Calculated properties

SrCaSi (strontium calcium silicide) [P4/nmm] by r2SCAN → lattice constant a 4.932 Å, c 7.746 Å, D_calc 2.746 g cm⁻³, average nearest-neighbor distance 3.070 Å, mean Si–neighbor distance (5 nearest neighbors) 3.056 Å
Hf3Rh4In [R-3m] by r2SCAN → lattice constant a 4.576 Å, c 22.65 Å
Cd₂SSe [Pmmn] by HSE06 → lattice constant a 3.933 Å, unit cell dimension b 5.580 Å, c 7.883 Å
CsCaSbBr₆ [P312], arsenic substitutional on antimony (As_Sb), 16.7% As substitution by HSE06 → lattice constant a 7.421 Å, c 8.088 Å, ⟨d⟩ from the doped site to its 6 NNs 2.660 Å, atomic volume change ΔΩ/Ω0 -0.955 %
Ba-Au-Al-Sn compound BaAu₂AlSn [Cmme] by r2SCAN → lattice constant a 6.730 Å, unit cell dimension b 6.796 Å, c 10.70 Å
Mn-Fe-Ni compound MnFe₅Ni₆ [P4/mmm], platinum substitutional on nickel (Pt_Ni) (site 2 of 3), 8.33% Pt substitution by PBEsol → lattice constant a 2.483 Å, c 21.32 Å, ⟨d⟩ from the doped site to its 12 NNs 2.546 Å, atomic volume change ΔΩ/Ω0 2.359 %
Ir-Pt-Al compound Ir₄PtAl₅ [P4/mmm], germanium substitutional on aluminum (Ge_Al) (next to 8 Ir), on 1 of 20 sublattice sites by r2SCAN → lattice constant a 2.915 Å, c 16.12 Å, ⟨d⟩ from the doped site to its 8 NNs 2.583 Å, atomic volume change ΔΩ/Ω0 0.403 %
Cr-Al compound Cr₃Al [Pm3̄n], tin substitutional on aluminum (Sn_Al), on 1 of 8 sublattice sites by r2SCAN → lattice constant a 4.588 Å, ⟨d⟩ from the doped site to its 12 NNs 2.633 Å, atomic volume change ΔΩ/Ω0 1.735 %
K2OsBr6 [I4/m] by r2SCAN → lattice constant a 7.160 Å, c 10.85 Å
V3GaO8 [Cm], Ti substituting for V (site 1 of 3), 16.7% Ti by r2SCAN → lattice constant a 12.06 Å, unit cell dimension b 3.651 Å, c 6.485 Å, ⟨d⟩ from the doped site to its 4 NNs 1.870 Å, atomic volume change ΔΩ/Ω0 1.365 %
Ir-Al compound IrAl₃ [P6₃/mmc] by r2SCAN → lattice constant a 4.271 Å, c 7.744 Å [measured: c = 7.756 Å (Na3As type)]
Ba₂YbB₂O₆Cl [P2₁/m] by r2SCAN → lattice constant a 6.415 Å, unit cell dimension b 5.288 Å, c 11.24 Å
Au₂GeO₃ [Cc] by r2SCAN (remark: doubtful: two programs disagree under PBEsol) → lattice constant a 6.797 Å, unit cell dimension b 11.09 Å, c 5.336 Å, average nearest-neighbor distance 1.841 Å, mean Ge–neighbor distance (4 nearest neighbors) 1.771 Å
Mo-Al compound MoAl₅ [P6₃22], copper substitutional on molybdenum (Cu_Mo), on 1 of 8 sublattice sites by r2SCAN → lattice constant a 4.859 Å, c 8.885 Å, ⟨d⟩ from the doped site to its 12 NNs 2.792 Å, atomic volume change ΔΩ/Ω0 0.026 %
Sc2SbSe [R-3m] by PBEsol → lattice constant a 3.942 Å, c 19.58 Å, D_calc 5.497 g cm⁻³, average nearest-neighbor distance 2.769 Å, minimum distance between any two atoms 2.735 Å
Tl₂CuCl₂Br₂ [I4/mmm] by PBEsol → lattice constant a 4.793 Å, c 15.86 Å, D_calc 6.410 g cm⁻³, average nearest-neighbor distance 2.666 Å, mean Tl–neighbor distance (9 nearest neighbors) 3.313 Å
U-Rh-In compound U₂Rh₂In [P4/mbm], platinum substitutional on rhodium (Pt_Rh), 8.33% Pt substitution by PBEsol → lattice constant a 7.552 Å, c 3.486 Å, ⟨d⟩ from the doped site to its 9 NNs 2.905 Å, atomic volume change ΔΩ/Ω0 0.490 %
Rh-Co compound Rh₃Co₇ [P6̄m2] by PBEsol → lattice constant a 2.571 Å, c 20.29 Å
Ba₃Zn₄Si₄ (barium zinc silicide) [C2/m], cadmium substitutional on zinc (Cd_Zn) (4-fold site), on 1 of 12 sublattice sites by r2SCAN → lattice constant a 6.507 Å, unit cell dimension b 25.15 Å, c 4.388 Å, ⟨d⟩ from the doped site to its 4 NNs 2.753 Å, atomic volume change ΔΩ/Ω0 1.106 %
InWO₄F [C2/m] by HSE06 → lattice constant a 9.284 Å, unit cell dimension b 7.112 Å, c 8.773 Å
NaCuCdS₂ (sodium copper cadmium sulfide) [P3m1], aluminum substitutional on cadmium (Al_Cd), on 1 of 9 sublattice sites by r2SCAN → lattice constant a 3.952 Å, c 7.418 Å, ⟨d⟩ from the doped site to its 4 NNs 2.277 Å, atomic volume change ΔΩ/Ω0 0.190 %
1T-HfSe₂ [P3̄m1] by r²SCAN+rVV10 → lattice constant a 3.752 Å, c 6.207 Å [measured: a = 3.733, c = 6.146 Å (C6)]
NpB₁₂ (neptunium boride) [Fm3̄m] by PBEsol → lattice constant a 7.413 Å
K₄Zr₅O₁₂ (potassium zirconium oxide) [P3̄m1], barium substitutional on potassium (Ba_K) (site 2 of 2), on 1 of 8 sublattice sites by r2SCAN → lattice constant a 5.835 Å, c 10.46 Å, ⟨d⟩ from the doped site to its 9 NNs 2.939 Å, atomic volume change ΔΩ/Ω0 0.145 %
Pd-Zn-Bi compound Pd₆ZnBi [P4/mmm], lead substitutional on bismuth (Pb_Bi), on 1 of 4 sublattice sites by r2SCAN → lattice constant a 4.008 Å, c 7.879 Å, ⟨d⟩ from the doped site to its 12 NNs 2.872 Å, atomic volume change ΔΩ/Ω0 -0.192 %
La-Pd-In compound LaPd₃In₂ [P6₃/mmc], cadmium substitutional on indium (Cd_In), 6.25% Cd substitution by r2SCAN → lattice constant a 4.640 Å, c 13.24 Å, ⟨d⟩ from the doped site to its 7 NNs 2.825 Å, atomic volume change ΔΩ/Ω0 -0.094 %
famatinite-type AsCu<sub>3</sub>Se<sub>4</sub>, substitutional boron impurity at the copper site (site 1 of 2), sublattice concentration 1/12 by r2SCAN → lattice constant a 5.613 Å, c 10.73 Å, ⟨d⟩ from the doped site to its 4 NNs 2.047 Å, atomic volume change ΔΩ/Ω0 -1.376 %
Pd₁₃Te₃ (palladium telluride) [Fd3̄m], copper substitutional on palladium (Cu_Pd) (next to 1 Te), on 1 of 26 sublattice sites by r2SCAN → lattice constant a 12.77 Å, ⟨dNN⟩ at the dopant site 2.592 Å, atomic volume change ΔΩ/Ω0 -0.467 %
Ba₆Ga₂O (barium gallium oxide) [P2₁/c], lanthanum substitutional on barium (La_Ba) (site 1 of 3), on 1 of 24 sublattice sites by r2SCAN → lattice constant a 7.750 Å, unit cell dimension b 8.151 Å, c 13.38 Å, ⟨dNN⟩ at the dopant site 2.273 Å, atomic volume change ΔΩ/Ω0 -1.406 %
Na₃FeF₆ (sodium iron fluoride) [P2₁/c] by r2SCAN → lattice constant a 5.452 Å, unit cell dimension b 5.724 Å, c 9.543 Å
AgSn₂Sb₃ (silver tin antimonide) [Cc], indium substitutional on tin (In_Sn) (site 2 of 2), on 1 of 12 sublattice sites by r2SCAN → lattice constant a 7.930 Å, unit cell dimension b 13.78 Å, c 7.924 Å, ⟨d⟩ from the doped site to its 4 NNs 2.841 Å, atomic volume change ΔΩ/Ω0 -0.348 %
MgIn₂Po₄ [I4̄] by r2SCAN → lattice constant a 6.484 Å, c 12.93 Å